Calculated properties

r²SCAN+rVV10 predicts that a top Al atom (originally bonded to 3 F and 3 O) carrying 2 Cl (the surface has 2 F fewer) on fluorinated α-Al2O3(0001), with 10.2 F per nm² (in a rebuilt form of the surface, 1.37 nm² cell) (remark: a state may be metastable; the surface has many rebuilt forms, and lower ones may exist) has an outward displacement of the Al atom of 0.02 Å.